First-principles data

HfSnTe6Zr (space group P3m1, No. 156) by rev-vdW-DF2 → enthalpy of formation -0.61 eV per atom
In2HfC (space group P63/mmc) by PET-OMAD-S (machine-learned potential) (remark: doubtful: it relaxed to a cell whose proportions differ from the given one's by over 8%) → enthalpy of formation 0.75 eV per atom